Calculated properties

## bare anatase-phase TiO2 (101) substrate, Cl atom (bonded to Ti of the surface) of the adsorbed product of the step HfCl4 → HfCl3* + Cl*, at a coverage of 0.86/nm²
PBEsol ΔSCF on r²SCAN+rVV10 geometries results
remark: its lab check passed, but had no case like this; the product may have lower forms
chlorine 2p3/2 ionisation energy referred to the adsorbate-free surface's vacuum level after calibration against a single measured line: 203.23 eV

## hydroxylated (111) surface of MgO with a bridging OH coverage of 13.1 nm⁻², Cl atom (bonded to Si; accepting 2 H bonds from O; one of 2 alike) of intact adsorbed SiCl4, at a coverage of 1.09/nm²
PBEsol ΔSCF on r²SCAN+rVV10 geometries results
remark: its lab check passed, but had no case like this; a bond of the surface opens
chlorine 2p3/2 ionisation energy referred to the adsorbate-free surface's vacuum level after calibration against a single measured line: 201.52 eV

## gaseous aluminium trichloride dimer (Al2Cl6), Cl atom (bonded to 2 Al; one of 2 alike), isolated-molecule calculation
r²SCAN ΔSCF on r²SCAN+rVV10 geometries results
remark: its lab check passed, but lacked some of these elements
Cl 2p3/2 ionization potential (IP, relative to vacuum, aligned to one experimental line): 207.52 eV
Cl 2p3/2 core-level shift (CLS) from the line of Cl bound to H in gas-phase HCl: 0.13 eV
initial-state contribution to the Cl 2p3/2 core-level shift relative to Cl bonded to H in gas-phase HCl: 1.46 eV
final-state contribution to the Cl 2p3/2 core-level shift relative to Cl bonded to H in gas-phase HCl: -1.33 eV

## CoSi2(111) without adsorbates, its outer trilayer consisting of one Co plane between two Si planes, Cl atom (bonded to Si and Co of the surface) of reacted SiH2Cl2 (split into ClH2Si (on Co and Si) and Cl (on Co and Si)), at a coverage of 0.91/nm²
RPBE ΔSCF on r²SCAN+rVV10 geometries results
remark: its lab check passed, but had no case like this; other products may be lower
binding energy E_b of the chlorine 2p3/2 level with respect to the Fermi energy after calibration to one experimental line: 198.81 eV

## a-SiO2 (4.1 Si-CH3/nm²), Cl atom (bonded to Si of the surface) of reacted SiCl4 (split into Cl3Si (on O) and Cl (on Si)), at a coverage of 0.69/nm²
PBEsol ΔSCF on r²SCAN+rVV10 geometries results
remark: its lab check passed, but had no case like this; one small patch, and a learned potential made the glass; other products may be lower
chlorine 2p3/2 ionisation energy referred to the adsorbate-free surface's vacuum level after calibration against a single measured line: 205.16 eV

## bare non-crystalline InGaZnO4, Cl atom (bonded to Si, and to Ga of the surface) of intact adsorbed SiHCl3, at a coverage of 0.86/nm²
PBEsol ΔSCF on r²SCAN+rVV10 geometries results
remark: its lab check passed, but had no case like this; one small patch, and a learned potential made the glass; partly dissociated, with a bond stretched by over 18%; at best metastable, as a reacted form is lower
chlorine 2p3/2 ionisation energy referred to the adsorbate-free surface's vacuum level after calibration against a single measured line: 205.14 eV

## pristine ruthenium (0001) substrate, Cl atom (bonded to 3 Ru of the surface) of reacted SiCl2 (split into ClSi (on Ru) and Cl (on Ru)), at a coverage of 0.99/nm²
PBEsol ΔSCF on r²SCAN+rVV10 geometries results
remark: its lab check passed, but had no case like this; other products may be lower
binding energy E_b of the chlorine 2p3/2 level with respect to the Fermi energy after calibration to one experimental line: 198.92 eV

## (2×2)-O_fcc/Ir(111) at θ_O = 0.25, Cl atom (in Cl5W; bonded to W; Cl-W 2.32 Å) of reacted WCl6 (split into Cl5W (on Ir and O) and Cl (on Ir)), at a coverage of 0.98/nm²
PBEsol ΔSCF on r²SCAN+rVV10 geometries results
remark: its lab check passed, but had no case like this; other products may be lower
binding energy E_b of the chlorine 2p3/2 level with respect to the Fermi energy after calibration to one experimental line: 197.82 eV

## amorphous Al2O3 with 7.2 OH groups/nm², Cl atom (bonded to Si; accepting an H bond from O; one of 2 alike) of intact adsorbed Si(nPr)Cl3, at a coverage of 0.90/nm²
PBEsol ΔSCF on r²SCAN+rVV10 geometries results
remark: its lab check passed, but had no case like this; one small patch, and a learned potential made the glass; the surface is metastable, as it has a lower form; at best metastable, as a reacted form is lower; a bond of the surface opens
chlorine 2p3/2 ionisation energy referred to the adsorbate-free surface's vacuum level after calibration against a single measured line: 203.55 eV

## clean Si(100)-p(2×2) surface with asymmetric dimers, Cl atom (bonded to Si of the surface; one of 3 alike) of reacted NbCl5 (split into Cl2Nb (on Si) and 3 × Cl (on Si)), at a coverage of 0.85/nm²
HSE06 ΔSCF on r²SCAN+rVV10 geometries results
remark: its lab check passed, but had no case like this; other products may be lower
chlorine 2p3/2 ionisation energy referred to the adsorbate-free surface's vacuum level after calibration against a single measured line: 203.84 eV

## NH2/NH-terminated a-Si3N4 (4.3 NH2 nm⁻², 4.3 NH nm⁻²), Cl atom (bonded to Si; accepting 2 H bonds from N; one of 2 alike) of intact adsorbed SiCl4, at a coverage of 0.86/nm²
HSE06 ΔSCF on r²SCAN+rVV10 geometries results
remark: its lab check passed, but had no case like this; one small patch, and a learned potential made the glass; the surface is metastable, as it has a lower form; a bond of the surface opens
chlorine 2p3/2 ionisation energy referred to the adsorbate-free surface's vacuum level after calibration against a single measured line: 201.93 eV

## TiN(001)–amorphous HfO2–TiN(001) junction with O added at an areal density of 5.2 nm⁻², added Cl atom (bonded to 1 Ti at 2.42 Å and 2 Hf at 2.76 to 2.99 Å; 2.3 Å into the amorphous HfO2 from the electrode's outer plane) at Cl on O's site (2.3 Å into the amorphous HfO2 from the electrode's outer plane) in a stack
r²SCAN ΔSCF results
remark: atoms' shifts narrowly missed their lab check; one small model of the interface; the stack has a lower, rebuilt form; the oxide's binding energies are probably too high
binding energy of the chlorine 2p3/2 core level from the Fermi energy, calibrated using one experimental line: 198.43 eV

## amorphous HfO2 with 6.7 OH per nm², Cl atom (in ClF, which has no bond to the surface; bonded to F) of reacted ClF3 (split into ClF (with no bond to the surface) and 2 × F (on Hf)), coverage 0.84 per nm²
HSE06 ΔSCF on r²SCAN+rVV10 geometries results
remark: its lab check passed, but had no case like this; one small patch, and a learned potential made the glass; other products may be lower; less sure, as electrons probably drifted into a level that the hole pulls down
chlorine 2p3/2 ionisation energy referred to the adsorbate-free surface's vacuum level after calibration against a single measured line: 205.57 eV

## bare C54-TiSi2(001), Cl atom (bonded to Si; one of 2 alike) of intact adsorbed SiCl4, coverage 0.64 per nm²
r²SCAN ΔSCF on r²SCAN+rVV10 geometries results
remark: its lab check passed, but had no case like this; the thin slab distorts; the surface is metastable, as it has a lower form; at best metastable, as a reacted form is lower; a charge-transfer final state, so the main line may lie higher
binding energy E_b of the chlorine 2p3/2 level with respect to the Fermi energy after calibration to one experimental line: 201.15 eV

## pristine platinum (111) substrate, Cl atom (in ClMoO2; bonded to Mo) of the adsorbed product of the step MoO2Cl2 → MoO2Cl* + Cl*, at a coverage of 0.94/nm²
PBEsol ΔSCF on r²SCAN+rVV10 geometries results
remark: its lab check passed, but had no case like this; the program warned about the relaxation's electronic state; the product may have lower forms
binding energy E_b of the chlorine 2p3/2 level with respect to the Fermi energy after calibration to one experimental line: 198.26 eV

## bare NiSi(010), in the setting Pnma, whose b is the shortest axis, Cl atom (in CH3AlCl; bonded to Al, and to Ni of the surface) of reacted AlMe2Cl (split into CH3AlCl (on Ni and Si) and CH3 (on Si)), coverage 0.89 per nm²
PBEsol ΔSCF on r²SCAN+rVV10 geometries results
remark: its lab check passed, but had no case like this; the thin slab distorts; the surface is metastable, as it has a lower form; other products may be lower
binding energy E_b of the chlorine 2p3/2 level with respect to the Fermi energy after calibration to one experimental line: 198.88 eV

## bare Co(0001), Cl atom (in Cl2Si; bonded to Si; one of 2 alike) of reacted SiCl4 (split into Cl2Si (on Co) and 2 × Cl (on Co)), coverage 1.19 per nm²
r²SCAN ΔSCF on r²SCAN+rVV10 geometries results
remark: its lab check passed, but had no case like this; other products may be lower
binding energy E_b of the chlorine 2p3/2 level with respect to the Fermi energy after calibration to one experimental line: 198.97 eV

## pristine copper (111) substrate, Cl atom (in Al2Cl5; bonded to Al; one of 2 alike) of reacted Al2Cl6 (split into Al2Cl5 (on Cu) and Cl (on Cu)), at a coverage of 1.14/nm²
RPBE ΔSCF on r²SCAN+rVV10 geometries results
remark: its lab check passed, but had no case like this; other products may be lower
binding energy E_b of the chlorine 2p3/2 level with respect to the Fermi energy after calibration to one experimental line: 198.51 eV

## 0.5 ML O(3-fold hollow)/Mo(110)-(2×1), Cl atom (bonded to 3 Mo of the surface) of reacted AlCl3 (split into AlCl2 (on O) and Cl (on Mo)), at a coverage of 0.89/nm²
RPBE ΔSCF on r²SCAN+rVV10 geometries results
remark: its lab check passed, but had no case like this; other products may be lower
binding energy E_b of the chlorine 2p3/2 level with respect to the Fermi energy after calibration to one experimental line: 199.04 eV

## bare W(110), Cl atom (bonded to 3 W of the surface) of the adsorbed product of the step MoO2Cl2 → MoO2Cl* + Cl*, coverage 0.88 per nm²
RPBE ΔSCF on r²SCAN+rVV10 geometries results
remark: its lab check passed, but had no case like this; the product may have lower forms
binding energy E_b of the chlorine 2p3/2 level with respect to the Fermi energy after calibration to one experimental line: 199.59 eV

## bare Rh(111), Cl atom (bonded to Mo) of intact adsorbed MoO2Cl2, coverage 1.01 per nm²
PBEsol ΔSCF on r²SCAN+rVV10 geometries results
remark: its lab check passed, but had no case like this; at best metastable, as a reacted form is lower; a charge-transfer final state, so the main line may lie higher
binding energy E_b of the chlorine 2p3/2 level with respect to the Fermi energy after calibration to one experimental line: 197.70 eV

## HfO2/SiO2 on a (001)-oriented silicon substrate, added Cl atom (bonded to 1 Si at 2.08 Å; 0.4 Å into the amorphous SiO2 from the Si/SiO2 interface at the channel's upper face) at a Si dangling bond (backed by two Si and one O) with added Cl (charge 0; 0.2 Å into the Si from the Si/SiO2 interface at the channel's upper face) in a stack
HSE06 ΔSCF results
remark: atoms' shifts narrowly missed their lab check; one small model of the interface
XPS binding energy of Cl 2p3/2 from the silicon valence-band edge, calibrated to a single measured peak: 198.45 eV

## bare monoclinic ZrO2(-111), Cl atom (in Cl4Si2; bonded to Si, and to Zr of the surface) of reacted Si2Cl6 (split into Cl4Si2 (on O and Zr) and 2 × Cl (on Zr)), coverage 0.75 per nm²
HSE06 ΔSCF on r²SCAN+rVV10 geometries results
remark: its lab check passed, but had no case like this; other products may be lower
chlorine 2p3/2 ionisation energy referred to the adsorbate-free surface's vacuum level after calibration against a single measured line: 205.64 eV

## distorted, bare (100) slab of cubic TaN, Cl atom (in ClH2Si; bonded to Si, and to Ta of the surface) of reacted SiH2Cl2 (split into ClH2Si (on Ta) and Cl (on Ta)), at a coverage of 0.65/nm²
RPBE ΔSCF on r²SCAN+rVV10 geometries results
remark: its lab check passed, but had no case like this; the thin slab distorts; the surface is metastable, as it has a lower form; the slab is probably too thin, so it may be 0.4 eV off; other products may be lower
binding energy E_b of the chlorine 2p3/2 level with respect to the Fermi energy after calibration to one experimental line: 200.04 eV